| formula | space group | case | method | remark | result |
|---|---|---|---|---|---|
| strontium carbonate | Ama2 | (110) facet, 10.7 Å thin film | DFT-LDA | - | ionization energy 5.72 eV |
| Si<sub>7</sub>CGe<sub>6</sub> | R3 | - | r²SCAN0 | - | calculated widest band gap in the vicinity of the Fermi level 1.937 eV; calculated energy separation between the highest filled and lowest empty states 1.937 eV |
| Pd<sub>5</sub>HgAs | P4/mmm | Ni<sub>Pd</sub> (12-fold site), on 1 of 20 sublattice sites | r2SCAN meta-GGA | doubtful: the average over energy may be far from the value at the Fermi level itself, and can even change the other way | D(E) averaged from about 0.4 eV below to about 0.4 eV above E<sub>F</sub> 0.520 states/eV per atom |
| Sc<sub>2</sub>IrNi<sub>3</sub> | R-3m | Lu<sub>Sc</sub>, on 1 of 8 sublattice sites | DFT (PBEsol) | - | cell length a 4.833 Å; lattice constant c 12.51 Å; avg. dopant–NN distance (16 neighbors) 2.938 Å; volume change per atom 0.827 % |
| Mo<sub>2</sub>V<sub>2</sub>S<sub>5</sub>Se<sub>3</sub> | P1 | Sb<sub>Mo</sub> (next to 3 S and 3 Se), on 1 of 4 sublattice sites | r²SCAN+D3(BJ)-ATM | doubtful: a missing or small moment may come from starting with too little spin, or none | D(E) averaged from about 0.4 eV below to about 0.4 eV above E<sub>F</sub> 0.494 states/eV per atom |
| Ca<sub>2</sub>La<sub>2</sub>AlGaS<sub>8</sub> | Pm | - | WC | - | electron band mass 0.53 mₑ |
| K<sub>2</sub>NaGaAs<sub>2</sub> | - | (010)-oriented film, with a thickness of about 7 Å | PBEsol+D3(BJ) | - | calculated direct band gap 0.831 eV |
| Ta<sub>3</sub>WMn<sub>2</sub> | P4/mmm | (101) facet, 11.7 Å thin film | DFT (PBEsol) | - | surface energy 3.45 J m⁻² |
| NbNiSi | Imma | neutral V<sub>Ni</sub>, 36 atoms per supercell, pure elements as reference | r2SCAN meta-GGA | - | E<sub>f</sub> 2.25 eV |
| TaPt8 | I4/mmm | (110) surface, 5.9 Å film | PET-MAD-S 1.6 (machine-learned potential) | - | surface energy 1.86 J m⁻² |
| SrPdAs | P6<sub>3</sub>/mmc | Co<sub>Pd</sub>, on 1 of 8 sublattice sites | HSE12s | - | DOS spin polarization near E<sub>F</sub> -11.20 %; total magnetic moment per cell 2.582 μ_B; largest atomic spin magnetic moment 2.257 μ_B |
| Ni<sub>8</sub>Ga<sub>2</sub>Sb | - | (001)-oriented film, roughly 11 angstroms thick, using the ordered phase's crystallographic axes | vdW-DF3-opt2 | - | E<sub>vac</sub> − E<sub>F</sub> 4.83 eV |
| Rh<sub>2</sub>CuAl<sub>8</sub> | C2/m | - | HISS | - | D(E) averaged from about 0.4 eV below to about 0.4 eV above E<sub>F</sub> 0.230 states/eV per atom |
| Co<sub>2</sub>Zn<sub>2</sub>SnSi | Amm2 | - | MACE-MPA-0 (machine-learned potential) | - | mean atomic volume 15.4 Å^3/atom |
| InAl<sub>2</sub> | P-3m1 | (11-20) facet, 7.5 Å thin film | r2SCAN meta-GGA | - | surface energy 0.47 J m⁻² |
| ScGaAl6N8 | Pm | - | HISS | - | calculated widest band gap in the vicinity of the Fermi level 5.787 eV; calculated energy separation between the highest filled and lowest empty states 5.787 eV |
| Sc<sub>3</sub>NiAu<sub>2</sub> | P4/mmm | - | r2SCAN meta-GGA | - | cell length a 3.281 Å; lattice constant c 10.09 Å |
| CaCu<sub>2</sub>O<sub>3</sub> | Pmmn | Sb<sub>Ca</sub>, on 1 of 8 sublattice sites | r2SCAN meta-GGA | - | D(E) averaged from about 0.4 eV below to about 0.4 eV above E<sub>F</sub> 0.297 states/eV per atom |
| CsZnBr3 | C2/m | (001) surface, 17.4 Å film | GAM | doubtful: it includes the strain energy of another functional's geometry | surface energy 0.08 J m⁻² |
| Au<sub>2</sub>Sn<sub>3</sub> | P6<sub>3</sub>/mmc | neutral V<sub>Au</sub>, 40 atoms per supercell | r2SCAN meta-GGA | - | D(E) averaged from about 0.4 eV below to about 0.4 eV above E<sub>F</sub> 0.394 states/eV per atom |
| Bi<sub>2</sub>S<sub>2</sub>Se | Immm | (010) facet, 5.5 Å thin film | TM | - | calculated band-gap energy 1.48 eV |
| NaCr<sub>5</sub>Se<sub>8</sub> | C2/m | neutral Se<sub>i</sub>, 28 atoms per supercell | BLYP | - | calculated widest band gap in the vicinity of the Fermi level 0.218 eV; calculated energy separation between the highest filled and lowest empty states 0.218 eV |
| vanadium(III) sulfide | R-3c | (11-20) facet, 11.2 Å thin film | MACE-MPA-0 (machine-learned potential) | - | surface energy 0.72 J m⁻² |
| SrPd<sub>2</sub>ZnGa | I-4m2 | - | HSE06 hybrid DFT | - | D(E) averaged from about 0.4 eV below to about 0.4 eV above E<sub>F</sub> 0.357 states/eV per atom |
| HfTiSi | Pnma | (010) facet, 5.5 Å thin film | r2SCAN meta-GGA | - | mean nearest-neighbour distance 2.618 Å; height difference between the highest and lowest nuclei in the film 3.860 Å; minimum nearest-neighbour distance 2.580 Å |
| YBiO<sub>3</sub> | R-3 | (0001) facet, 14.8 Å thin film | HSE06 hybrid DFT | - | ionization energy 6.85 eV |
| BaPtAl2 | Cmcm | (001) surface, 3.7 Å film | HSE12s | - | D(E) averaged from about 0.2 eV below to about 0.2 eV above E<sub>F</sub> 0.521 states/eV per atom |
| Mn<sub>2</sub>ZnC | P6<sub>3</sub>/mmc | - | MACE-MPA-0 (machine-learned potential) | - | mean atomic volume 11.0 Å^3/atom |
| MoPt<sub>6</sub>Ni<sub>5</sub> | Immm | - | r2SCAN meta-GGA | doubtful | mean atomic volume 13.4 Å^3/atom |
| magnesium hexafluorostannate | R-3 | (11-20) facet, 10.6 Å thin film | HSE06 hybrid DFT | - | mean nearest-neighbour distance 1.948 Å; height difference between the highest and lowest nuclei in the film 10.44 Å; minimum nearest-neighbour distance 1.891 Å |
| Ca<sub>6</sub>PdAu<sub>5</sub> | C2/m | Ba<sub>Ca</sub> (next to 6 Au and 2 Pd), on 1 of 18 sublattice sites | HSE06 hybrid DFT | - | D(E) averaged from about 0.4 eV below to about 0.4 eV above E<sub>F</sub> 0.493 states/eV per atom |
| ZrSe<sub>2</sub>I<sub>2</sub> | C2/m | 2D form, thickness of 3 layers | rVV10 | doubtful: the cell may not be fully relaxed | calculated band-gap energy 1.08 eV |